DFT results

monoclinic Ag4ScY (C2/m), +1.5% biaxial strain in (010), no Poisson relaxation; DFT (r2SCAN); DOS near EF (about ±0.2 eV): 0.394 states/eV per atom; energy difference ΔE with respect to the unstrained lattice: 5.423 meV atom⁻¹; mean biaxial stress (tension positive): 2.797 GPa
tetragonal Ga2BaGe2 (I4/mmm), fixed BaSn2Ge2 cell; LDA (VWN); DOS near EF (about ±0.2 eV): 0.612 states/eV per atom
δ1-molybdenum mononitride; hybrid DFT (HSE06); DOS near EF (about ±0.2 eV): 0.435 states/eV per atom; ⟨vF⟩: 7.785 10⁵ m/s
cubic Mn4PtCo3 (Im-3m); MS0; DOS near EF (about ±0.2 eV): 0.632 states/eV per atom; spin polarization ratio near the Fermi energy: 77.65 %; maximum local spin moment: 3.281 μB
cubic Nb3Te (Pm-3n); DFT (r2SCAN); DOS near EF (about ±0.2 eV): 0.523 states/eV per atom
orthorhombic ordered YIn1.5Al1.5 (Pmmm); HSE12s (remark: doubtful: the k-mesh, or the interpolation on it, may be too coarse); DOS near EF (about ±0.2 eV): 0.392 states/eV per atom
rhombohedral ZrYN2 (R-3m); optB86b-vdW; DOS near EF (about ±0.2 eV): 0.240 states/eV per atom; ⟨vF⟩: 8.173 10⁵ m/s
tetragonal Cu3Ti2Ca (P4/mmm), fixed CaTi2Ir3 cell; hybrid DFT (HSE06); DOS near EF (about ±0.2 eV): 0.486 states/eV per atom; spin polarization ratio near the Fermi energy: -14.47 %; maximum local spin moment: 0.794 μB
hexagonal NiTaGe (P-6m2); DFT (LDA); DOS near EF (about ±0.2 eV): 0.648 states/eV per atom; ⟨vF⟩: 2.305 10⁵ m/s
Pd (Fm-3m), +0.8% uniaxial strain along [111]; hybrid DFT (HSE06); DOS near EF (about ±0.2 eV): 1.493 states/eV per atom; ⟨vF⟩: 3.754 10⁵ m/s; energy difference ΔE with respect to the unstrained lattice: 0.383 meV atom⁻¹; applied uniaxial stress (σ > 0 for tension): 1.075 GPa
YZn6Sb (P4/mmm); DFT (r2SCAN); DOS near EF (about ±0.2 eV): 0.435 states/eV per atom
tetragonal Al2PtTi (P4/mmm), fixed TiNiAl2 cell; LAK; DOS near EF (about ±0.2 eV): 0.301 states/eV per atom; ⟨vF⟩: 4.774 10⁵ m/s